DFT results

When TiNi6Ge [P4/mmm] is calculated with r2SCAN, the net magnetization is 0.0 Bohr magnetons per atom.